First-principles data

| crystal | space group | functional | theoretical bandgap [eV] |
|---|---|---|---|
| Cd2OTe | I-42d, no. 122 | HSE06 | 0.46 |